At the TASK level, In_Hf near the a-HfO₂/a-InGa₃Zn₂O₈ interface (at a depth of 2.2 Å in amorphous HfO₂ from interface 2, 6-fold coordinated by O) (remark: one site in one model; the glass itself may hold the carrier; involves a charge at which the stack's own anions bond to each other; the same calculation in HSE06 missed its lab check) shows an ε(+1/-1) − E_VBM, a-InGa₃Zn₂O₈ of 0.11 eV.

According to TASK, C_O + H near the interface of amorphous Al₂O₃ on amorphous InGa₃Zn₂O₈ (at a depth of 1.8 Å in amorphous InGa₃Zn₂O₈ from interface 1) (remark: one site in one model; one charge is only metastable; the glass itself may hold the carrier; the passivant doesn't stay bonded at the defect; includes a wider rearrangement of the stack; an unsure charge correction; its depth differs with its charge; the same calculation in HSE06 missed its lab check) has an ε(+5/+4) − E_VBM, a-InGa₃Zn₂O₈ of 3.38 eV.